Calculated properties

crystal, symmetry, method, hole mass (harmonic mean over directions) [m_e]
Rb2GeClBr3, Immm, AM05, 0.172
B4N3P, Cm, r²SCAN-L, 0.331